1. amorphous InGaZnO4 of low density (5.53 g/cm³), In atom (bonded to 6 O; 3.95 Å from the defect) at an O vacancy (charge +2; the missing O was bonded to 2 In, 1 Ga and 1 Zn; nearest metals Zn at 2.2 Å, In at 2.5 Å, In at 2.6 Å, Ga at 3.0 Å and Ga at 3.3 Å): HSE06 on r2SCAN geometries (remark: such values missed their lab check, which had only other elements; a learned potential made the glass; includes a lasting rearrangement of the glass) ¹¹⁵In NQCC (C_Q) -135 MHz
2. amorphous In2O3, In atom (with a share of the trapped electrons; neighbours O at 2.14, 2.22, 2.23, 2.25 and 2.32 Å; nearest metal In at 2.94 Å; 2.48 Å from the defect) at interstitial H (charge -1; as a hydroxyl; nearest metals In at 2.5 Å, In at 2.5 Å, In at 2.6 Å, In at 2.8 Å and In at 2.8 Å): HSE06 on r2SCAN geometries (remark: such values missed their lab check, which had only other elements; a learned potential made the glass; it may ionize in a larger cell; metals trap two of the electrons, and in HSE06 such forms are almost never as stable as charge +1; includes a lasting rearrangement of the glass) ¹¹⁵In NQCC (C_Q) 205 MHz, quadrupolar asymmetry 0.09
3. amorphous In-Ga oxide (In:Ga = 3:1), In atom (bonded to 5 O at 2.00 to 2.25 Å), defect-free, quenched sample 2: HSE06 on r2SCAN geometries (remark: such values missed their lab check, which had only other elements; a learned potential made the glass) ¹¹⁵In NQCC (C_Q) -129 MHz